Crystal & Symmetry & System & Method & Remark & Result \\
\hline
wurtzite AlN with 8.33% Y on the cation sublattice & - & biaxially strained (+1%) (0001) film, single Al$_{44}$Y$_4$N$_{48}$ SQS, coherent polarization reversal through the layered hexagonal phase & r2SCAN & not checked against measurements & switching barrier 342.5 meV per formula unit; energy of the reversed state relative to the start, with the dopants left in place 0.6 meV per formula unit \\
a-InZnO (In:Zn = 2:1) & - & Zn atom (bonded to 4 O at 1.89 to 2.01 Å), defect-free, melt-quenched sample 5 & LAK on r2SCAN geometries & such values missed their lab check; a learned potential made the glass & quadrupole coupling C_Q of ⁶⁷Zn 21.7 MHz \\
a shorted capacitor of tetragonal (P4mm) KNbO3 (001) between V(001) electrodes & - & 16 cation planes thick, ending in NbO2 below and KO above, bcc V strained to fit the film, abrupt single-domain model, polarized away from the top interface & r2SCAN+rVV10 & not checked against measurements; the electrode is strained by up to 5.8%; carriers spilled into the film in r2SCAN+rVV10, so barriers and fields reflect a pinned band edge, not the interface & out-of-plane zero-field polarization of the structure in the film's middle 38.6 μC/cm² \\
monoclinic Ga$_2$O$_3$ & - & V$_\text{Ga}$-Mg$_\text{Ga}$ pair, Ga sites with 4 O at avg. 1.84 Å and 6 O at avg. 2.00 Å, spin moment 1 μB for charge +1 and 2 μB for charge 0, metastable state at charges +1 and 0 & HISS + one-dimensional multiphonon theory with HSE06 coupling & the same atoms are lower as another defect; may be a broken-symmetry spin state; one charge is never the lowest (negative U); the pair isn't bound at some charges; the carrier's state changes on the way, so the curve is extrapolated; from an extrapolated curve; other routes probably dominate; such values missed their lab check badly, and real capture can be far faster & direct multiphonon capture cross-section at 300 K (electron capture at charge +1) 2.7e-23 cm² \\
rutile SnO$_2$ & P4$_2$/mnm, No. 136 & Sb$_\text{Sn}$-Al$_\text{Sn}$ pair, charge +1, spin 1/2, about C1 symmetry, nucleus: Sb with 6 O at 1.99 to 2.02 Å, part of the defect, 4.14 Å from the atom with the most spin & DD-PBE0 on HSE06 geometries & - & quadrupole coupling eQVzz/h of ¹²¹Sb -63.3 MHz; net spin on the atom (in its Voronoi cell) 0.000 electrons \\
gaseous IrCp(CO)(PH3) & - & name: carbonyl(cyclopentadienyl)(phosphine)iridium & G0W0@ωB97X-D3(BJ)//ωB97X-D3(BJ) & not checked against measurements & binding energy of occupied level 7 (counted from the highest, with levels of like energy grouped) 12.3 eV; binding energy of occupied level 8 (counted from the highest, with levels of like energy grouped) 13.4 eV; binding energy of occupied level 9 (counted from the highest, with levels of like energy grouped) 14.0 eV; binding energy of occupied level 10 (counted from the highest, with levels of like energy grouped) 14.1 eV; binding energy of occupied level 11 (counted from the highest, with levels of like energy grouped) 14.2 eV; binding energy of occupied level 12 (counted from the highest, with levels of like energy grouped) 14.2 eV \\
short-circuited TiC(111)/Ga$_{0.67}$Sc$_{0.33}$N(0001)/TiC(111) capacitor with a wurtzite film and C-terminated electrodes & - & t = 8 cation planes, chain-ordered alloy with zigzag chains of the less abundant cation, B1 TiC lattice-matched to the film by strain, single domain, numbering starting at the interface P points away from & r2SCAN+rVV10 & not checked against measurements; the electrode is strained by up to 6.3%; an electrode reconstructed; an interface reacted & out-of-plane polar cation-anion offset in cation plane 1 0.99 Å; out-of-plane polar cation-anion offset in cation plane 2 0.59 Å; out-of-plane polar cation-anion offset in cation plane 3 0.60 Å; out-of-plane polar cation-anion offset in cation plane 4 0.58 Å; out-of-plane polar cation-anion offset in cation plane 5 0.58 Å; out-of-plane polar cation-anion offset in cation plane 6 0.59 Å \\
fluorine at the coincidence-lattice interface between the (0001) face of Ru and the (001) face of TiN & - & one solute per 1.01 nm² of interface, lattice-matched at 16:11 surface cells with a 4.3° twist, mismatch strain of 3.1% and -0.2% taken up by TiN & PBEsol & the same calculation in r2SCAN missed its lab check; an idealized interface, with no sites tried inside the TiN & Rice-Wang change in the work of separation per solute atom (negative if embrittling) (solute on the Ru fracture surface) -1.70 eV \\
a-GaZnO (Ga:Zn = 1:5) & - & O atom (bonded to 4 Zn; 3.04 Å from the defect) at an O vacancy holding two H (charge 0; as two H on metals; the missing O was bonded to 2 Ga and 1 Zn; nearest metals Ga at 1.8 Å, Zn at 2.0 Å, Ga at 2.8 Å, Zn at 3.2 Å and Zn at 3.3 Å) & LAK on r2SCAN geometries & such values missed their lab check; a learned potential made the glass; includes a lasting rearrangement of the glass & quadrupole coupling C_Q of ¹⁷O 1.55 MHz \\
gaseous GaCl2(OSiMe3) & - & name: dichloro(trimethylsiloxo)gallium & binary-encounter-Bethe (BEB) theory on G0W0 levels//ωB97X-D3(BJ) & not checked against measurements & total electron-impact ionization cross section at 100 eV 22.5 Å²; total electron-impact ionization cross section at 200 eV 18.0 Å²; total electron-impact ionization cross section at 500 eV 10.7 Å²; total electron-impact ionization cross section at 1000 eV 6.60 Å² \\
coherent Si$_{0.5}$Ge$_{0.5}$/Si(001) heterostructure with Si$_{0.5}$Ge$_{0.5}$ strained to the substrate & - & Si atom (bonded to 3 Si at 2.35 to 2.42 Å; 3.5 Å from the defect's centre; 3.4 Å into the Si from the interface) at a Si vacancy (charge -2; 3.4 Å into the Si from the interface) in a stack & HSE06 & one small model of the interface & intrinsic-atomic-orbital (IAO) charge of Si (ground state) -0.12 e \\
bulk ZnTe (F-43m) in which 1.56% of the tellurium sites are occupied by iodine (impurity density 2.8×10²⁰ cm⁻³) & - & ordered neutral dopants, r2SCAN+rVV10 lattice parameters of the pristine host, spin-orbit coupling neglected & TASK on r2SCAN geometries & the same calculation in HSE06 missed its lab check & calculated change in the band gap (undoped host with as many electrons in jellium) -0.006 eV \\
Ge(100)-(2×1), with one H on each dimer atom & - & reaction Ge-H* + ZrCl4 → Ge-Cl* + ZrHCl3 (ligand's swap with surface hydrogen), 1.28 nm² cell & ωB97M-V//r2SCAN+rVV10 & not checked against measurements & activation barrier (from the adsorbed state) 1.35 eV; transition-state energy (relative to the separated reactants) 0.66 eV; reverse barrier (from the adsorbed products) 0.26 eV; overall barrier (largest rise from any state to a later one, desorption included) 1.97 eV \\
the gas-phase protolysis ReF6 + CH3CH(CH3)OH → Re(CH3CH(CH3)O)F5 + HF & - & - & ωB97X-D3(BJ) & - & Re-F distance (reacting bond in the first reactant) 1.82 Å; Re-F Mayer bond order (reacting bond in the first reactant) 1.07; Hirshfeld charge on the Re in the first reactant 0.92 e; H-O distance (reacting bond in the second reactant) 0.96 Å; H-O Mayer bond order (reacting bond in the second reactant) 0.98 \\
VC & Fm-3m & interstitial B, most stable site, B next to 4 C and 4 V & r2SCAN & run without spin, though r2SCAN would give the crystal moments; rough, from a coarse k-mesh & relaxation volume 7.0 Å³ \\
bare ZnO(10-10) in the wurtzite structure & - & ordered monolayer of the thiol C11H22S (R-SH → RS* + H*, R = undec-10-enyl, H* on a surface anion), surface density 4.47 molecules per nm², 3 in each cell & BEEF-vdW on rev-vdW-DF2 geometries & this kind of calculation missed its lab check; such changes were mostly too negative & change in work function on coating (the step in the vacuum level, with no band bending) -0.30 eV \\
cubic Y2O3 & Ia-3 & F on O's site next to interstitial H, charge -1, spin 1/2, about C1 symmetry, nucleus: O with 4 Y at 2.22 to 2.30 Å, 4.05 Å from the atom with the most spin & r2SCAN on HSE06 geometries & - & net spin on the atom (in its Voronoi cell) 0.063 electrons \\
a-GaZnO (Ga:Zn = 1:2) & - & O atom (neighbours Zn at 1.92 Å (which has 3 O), Zn at 1.95 Å (4 O), Zn at 1.97 Å (4 O), Zn at 2.10 Å (4 O); 2.84 Å from the defect) at an O vacancy holding one H (charge 0; as H on metal; the missing O was bonded to 4 Zn; nearest metals Zn at 1.5 Å, Zn at 1.6 Å, Zn at 1.8 Å, Zn at 2.4 Å and Zn at 3.5 Å) & HSE06 on r2SCAN geometries & a learned potential made the glass; this form is never the stable one in HSE06 & net s spin on the atom (in its PAW sphere) 0.005 electrons; net p spin on the atom (in its PAW sphere) 0.053 electrons \\
RhAl & Pm-3m & Si migration by the vacancy mechanism, on Al's site, paired with a vacancy of Al & PBEsol on r2SCAN geometries & not checked against measurements; activation energies built on it missed their lab check & migration barrier (in all three dimensions) 2.24 eV; top of the highest hop in which the guest moves (above the lowest guest-vacancy pair) 1.77 eV \\
Ir & Fm-3m, No. 225 & pair of substitutional manganese (replacing iridium) and interstitial hydrogen atoms, 108-site cell, d$_{pair}$ = 1.76 Å, 3 host neighbors in common, CN(H–Ir) = 3 & r2SCAN & - & shortest H-Ir distance 1.76 Å \\
gas-phase protolysis Ru(CH2CHCH2)2(cod) + N2H4 → Ru(CH2CHCH2)(NH2NH)(cod) + CH3CHCH2 & - & cod: 1,5-cyclooctadiene & ωB97X-D3(BJ) & - & activation entropy at 298 K and 1 bar (from separated reactants, singlet path) -168.8 J/(mol K); zero-point contribution to the activation enthalpy (from separated reactants, singlet path) -7.4 kJ/mol \\
near-interface Si dangling bond (back bonds: 2 Si, 1 O) in HfSiO$_4$ on Si(001) & - & 0.7 Å into the Si from interface 1, the upper (001) face of Si against HfSiO4, total charge 0, reaction: Si• + H2O → Si-OH + H & LC-ωPBE & one path at one site in one model; the released atom ends up bonded, not free; more than one step, with one saddle converged; not checked against measurements & energy of the transition state relative to the neutral dangling bond alone and H2O in the gas 0.70 eV \\
product complex of the gas-phase oxygen transfer Rh(EtCp) + N2O → RhO(EtCp) + N2 & - & spin multiplicity 3 & r2SCAN-D4//ωB97X-D3(BJ) & not checked against measurements & enthalpy at 298 K relative to the separated reactants -285.0 kJ/mol \\
AlN & P6$_3$mc, No. 186 & Ni substituting for Al at an a-type threading edge dislocation (TED), Burgers vector 1/3⟨11-20⟩, line along [0001], glide plane (1-100), core structure: 4 ring, one defect per 10.0 Å of line & r2SCAN & this method missed its lab check in Si; the clean core has a lower form, which was corrected for; the core shifts or is rebuilt, so it depends on the defects' spacing & binding energy to the dislocation (positive if they attract, Fermi level 0.56 eV above the valence band) 1.43 eV; binding energy to the dislocation (positive if they attract, Fermi level 3.09 eV above the valence band) 1.61 eV \\
a C dangling bond (backed by three Si, a C adatom over a second-layer C) with P in place of the C near the interface of SiO2 on the polar faces of 4H-SiC & - & 0.4 Å into the amorphous SiO2 from interface 1, the Si face, (0001), of 4H-SiC against SiO2 & r2SCAN & one site in one model; one charge is only metastable; the same calculation in HSE06 missed its lab check & transition level above valence band of 4H-SiC (0/-1) 3.09 eV; transition level above valence band of 4H-SiC (-1/-2) 3.35 eV \\
α-Al$_2$O$_3$ & R-3c, No. 167 & V$_\text{O}$-Ca$_\text{Al}$ pair, charge +2, spin 1/2, about C1 symmetry, nucleus: O with 4 Al at 1.86 to 2.00 Å, 2.61 Å from the atom with the most spin & r2SCAN on HSE06 geometries & in a test radical the isotropic part was over 25% off the all-electron value & isotropic ¹⁷O hyperfine coupling a -3.31 MHz; axial ¹⁷O hyperfine coupling b (A∥ = a + 2b) -6.11 MHz \\
clean (110)-oriented GaAs surface & - & I atom (bonded to Ga of the surface) of reacted SiH2I2 (split into H2ISi (on As) and I (on Ga)), adsorbed at a surface density of 0.74 × 10¹⁴ per cm² & r2SCAN+rVV10 & other products may be lower & bond length I-Ga (to the surface) 2.55 Å; height above the adsorbate-free surface's top heavy atom 2.0 Å \\
anatase TiO$_2$ supercell of 16 formula units with 1 Ti replaced by Lu and 1 H added interstitially & - & zero-stress geometry in Pm, lowest-energy atomic arrangement found, directions of the perfect anatase cell, taking a ≤ b & PBEsol & not checked against measurements & lattice constant a 3.789 Å; lattice constant b 3.790 Å; lattice constant c 9.684 Å; volume per formula unit 34.77 Å³; largest deviation of a cell angle from 90° 0.3 degrees \\
reaction Ni(CH2CHCH2)(Cp)* → Ni(Cp)* + CH2CHCH2* on Si-terminated NiSi2(111) precovered with 15.6 Ni per nm² & - & A = 1.15 nm² & RPBE//rev-vdW-DF2 & this method puts whole depositions too far uphill & reaction energy (each species adsorbed separately) -0.81 eV \\
CH$_3$NH(a) → CH$_2$NH(a) + H(a) on the Pt(111) facet & - & - & RPBE//rev-vdW-DF2 & not checked against measurements & reaction energy (each species adsorbed separately) 0.00 eV \\
aqueous-phase hydrolysis of the Ge-Si linkage by water in the Ge(SiH$_3$)(OH)$_2$-SiH$_3$ cluster representing SiGe & - & direct pathway with no adduct intermediate, in pure water, 6 extra water molecules treated explicitly & ωB97M-V/SMD//B3LYP-D4 & this method missed its lab check & Gibbs energy of the reactant complex relative to the separated reactants (25 °C) 12.3 kJ/mol; Gibbs energy of the first transition state relative to the separated reactants (Ge-O forms, Ge-Si breaks and H transfer, 25 °C) 151.5 kJ/mol; Gibbs energy of the intermediate relative to the separated reactants (with the bond broken and a new group on the center, 25 °C) 143.2 kJ/mol; Gibbs energy of the product complex relative to the separated reactants (25 °C) -14.4 kJ/mol \\
bulk GaSb (F-43m) in which 3.12% of the gallium sites are occupied by aluminum (impurity density 5.5×10²⁰ cm⁻³) & - & ordered array of charge-neutral dopants, undoped lattice constants from r2SCAN+rVV10 & r2SCAN & - & mean linear lattice strain if the cell were freed 0.027 %; linear lattice strain per dopant density 0.49 Å³ \\